DFT results

compound, symmetry, case, functional, remark, result
Hf5NbRh4, P4/mmm, "(110) surface, 4.7 Å film", hybrid DFT (HSE06), doubtful: it includes the strain energy of another functional's geometry, surface energy γ 1.70 J/m²
Ti5MoCu2, I4/mmm, "(1 0 0)-oriented surface, 11.1 Å thick layer", BEEF-vdW, -, N(E) within ~0.2 eV of EF 1.512 states/eV per atom
Ti2NbRh3, P4/mmm, "Vac_Rh^{0} (14-fold site), 24-atom simulation cell", r²SCAN+SOC, -, N(E) within ~0.4 eV of EF 0.759 states/eV per atom
CoSn2, I4/mcm, -, PBEsol+DMFT, -, maximum long-time d-shell magnetic moment in the paramagnetic phase 0.176 μ_B; largest instantaneous d-shell moment m_inst 1.392 μ_B
In3Ga2AlAs6, Pm, "Vac_In^{0} (site 1 of 3), 24-atom simulation cell", DFT (r2SCAN), -, average outward displacement of the defect's nearest neighbors -0.249 Å; largest atomic shift in the host crystal 0.325 Å
CrI3, -, "Mn_Cr in a sheet, on 1 of 8 sublattice sites", HISS, -, ionization potential 6.68 eV
SrMg2P2, P-3m1, -, hybrid DFT (HSE06), -, "calculated direct gap Eg,dir 2.990 eV"
BaRuIrAs2, I-4m2, "(1 0 0)-oriented surface, 4.1 Å thick layer", hybrid DFT (HSE06), -, N(E) within ~0.2 eV of EF 0.326 states/eV per atom
LuOBr, -, "Te_Br in a sheet, doped with 25% tellurium", LAK, doubtful, work function 5.99 eV
KScTi2O6, C2/c, "(0 0 1)-oriented surface, 5.9 Å thick layer", DFT-PBEsol, -, EA 2.28 eV
Ca6Ag16N, Im-3m, -, TASK, -, N(E) within ~0.4 eV of EF 0.320 states/eV per atom
Co2Pd3Ni2, R3m, -, SevenNet-l3i5 (machine-learned potential), -, enthalpy of formation 0.09 eV/atom
Nb2GaC MAX phase, P63/mmc, -, DFT (r2SCAN), -, N(E) within ~0.2 eV of EF 0.420 states/eV per atom
Y2Pt3ZnGa4, C222, "Au_Pt (4-fold site), on 1 of 9 sublattice sites", DFT (r2SCAN), -, lattice parameter along the a axis 5.875 Å; cell parameter along the b axis 5.891 Å; lattice parameter c 10.66 Å; mean dopant–neighbour distance over the 4 closest atoms 2.591 Å; change in cell volume per atom 0.662 %
Ba6PdAu2Ag, R3, "Vac_Ba^{0} (site 2 of 2), 30-atom simulation cell", vdW-DF2, -, N(E) within ~0.4 eV of EF 0.617 states/eV per atom
CaAuBi, F-43m, "(1 1 0)-oriented surface, 14.5 Å thick layer", DFT-PBEsol, -, work function 3.46 eV